Formula	Space group	Case	experimental value	Theory	Remark	Result
trigonal V₃S₄Se₂	P3̄m1, no. 164	uniaxial strain ε = +1% along [112̄0]	-	DFT-LDA	doubtful	DOS within ~0.2 eV of EF 0.776 states/eV per atom
Hf₄S₃Te₃Se₂	-	2D sheet, in-plane εxx = εyy = -2%	-	GGA-PBE	-	average nearest-neighbour interatomic distance 2.640 Å; vertical distance between the top and bottom atoms 4.029 Å; minimum first-shell coordination distance d_min of Te 2.871 Å; distance from tellurium to the furthest atom in its first coordination sphere 2.913 Å
argutite (GeO₂)	-	+1% biaxial strain parallel to (001)	unstrained GeO2 (rutile, P42/mnm): band gap = 4.68 eV	revPBE+D3	-	computed minimum vertical band gap 0.716 eV
trigonal HfZrTiSe₆ (hafnium zirconium titanium selenide)	P3m1, no. 156	-	-	SCAN	doubtful: it includes the strain energy of another functional's geometry	formation energy -1.03 eV per atom
CuAu-ordered Ga₀.₅Al₀.₅As	-	uniaxial strain ε = +3% along [100]	-	r2SCAN+D4	-	computed minimum vertical band gap 1.330 eV
TaPbS2	P63/mmc	-2.4% biaxial strain in the (0001) plane, other dimensions held	-	PET-MAD-S 1.6 (machine-learned potential)	-	strain energy per atom 15.48 meV per atom; mean in-plane normal stress in the tension-positive convention -4.893 GPa
monoclinic ScLuO₃ (scandium lutetium oxide)	P2₁/m, no. 11	-	-	GGA-PBE	-	computed band-gap energy 4.00 eV
monoclinic MgCd₂ZnTe₄ (magnesium cadmium zinc telluride)	Cm, no. 8	-	-	PBE0@PBE	-	computed band-gap energy 2.42 eV